Calculated properties

Na2PtH4 (I4/mmm), +2% biaxial strain in the (001) plane by PET-OMAD-S (machine-learned potential) => energy relative to the unstrained cell 1.787 meV/atom, mean in-plane stress, positive in tension 1.044 GPa
galena (PbS) (Fm-3m), -1.5% (001) biaxial strain by GGA-PBEsol => energy relative to the unstrained cell 6.339 meV/atom, mean in-plane stress, positive in tension -2.676 GPa
wurtzite SiGe, -2.4% biaxial (0001) strain at constant perpendicular cell length by SevenNet-0 (machine-learned potential) => energy relative to the unstrained cell 14.61 meV/atom, mean in-plane stress, positive in tension -4.723 GPa
zinc-blende CdTe (F-43m), +3% (001) biaxial strain by Stillinger-Weber (force field) => energy relative to the unstrained cell 8.560 meV/atom, mean in-plane stress, positive in tension 1.290 GPa
delafossite CuAlO2 (R-3m), +1% biaxial strain in the (0001) plane by PBEsol+D3 => energy relative to the unstrained cell 2.284 meV/atom, mean in-plane stress, positive in tension 3.538 GPa
Al2MgO4 spinel, -2% strain applied along the [001] axis by PET-OMAD-S (machine-learned potential) => energy relative to the unstrained cell 1.832 meV/atom, uniaxial stress, positive in tension -2.964 GPa
BeCdSSe (P3m1), -3.6% biaxial strain in the (0001) plane by GGA-PBEsol => energy relative to the unstrained cell 19.65 meV/atom, mean in-plane stress, positive in tension -4.345 GPa
hexagonal close-packed Y, +1.5% (11-20) biaxial strain by MACE-MPA-0 (machine-learned potential) => energy relative to the unstrained cell 3.895 meV/atom, mean in-plane stress, positive in tension 1.249 GPa
zinc-blende GaAs (F-43m), -2.4% uniaxial strain along [110] by PET-OMAD-S (machine-learned potential) => energy relative to the unstrained cell 4.220 meV/atom, uniaxial stress, positive in tension -2.517 GPa
C (R-3m), +1.2% (0001) biaxial strain by DFT-LDA => energy relative to the unstrained cell 9.147 meV/atom, mean in-plane stress, positive in tension 14.40 GPa
Al (Fm-3m), -1% (110) biaxial strain by RPBE (remark: doubtful: the k-mesh, or the interpolation on it, may be too coarse) => energy relative to the unstrained cell 0.471 meV/atom, mean in-plane stress, positive in tension -0.896 GPa
cubic Na3SbSe4, +1.5% biaxial (001) strain at constant perpendicular cell length by revPBE => energy relative to the unstrained cell 1.508 meV/atom, mean in-plane stress, positive in tension 0.526 GPa
hexagonal close-packed Zn, +4.5% biaxial (11-20) strain at constant perpendicular cell length by PET-MAD-S 1.6 (machine-learned potential) (remark: doubtful: it relaxed to a cell whose proportions differ from the given one's by over 8%) => energy relative to the unstrained cell 27.95 meV/atom, mean in-plane stress, positive in tension 5.911 GPa
YB6 (Pm-3m), +3% biaxial strain in the (001) plane by PET-MAD-S 1.6 (machine-learned potential) => energy relative to the unstrained cell 23.41 meV/atom, mean in-plane stress, positive in tension 12.30 GPa
white tin (Sn), +2.4% biaxial (001) strain at constant perpendicular cell length by GFN1-xTB (tight binding) => energy relative to the unstrained cell 20.79 meV/atom, mean in-plane stress, positive in tension 5.918 GPa
Si2CSn (Fmm2), -1% strain applied along the [001] axis by LAK => energy relative to the unstrained cell 1.040 meV/atom, uniaxial stress, positive in tension -1.617 GPa